Simulation summary

r²SCAN run on ZrW2NbC4 in C2/m, +0.8% biaxial strain in the (001) plane finished: D(E) averaged from about 0.2 eV below to about 0.2 eV above E_F = 0.257 states/eV per atom, E_strain = 3.058 meV per atom, mean in-plane stress (negative in compression) = 5.443 GPa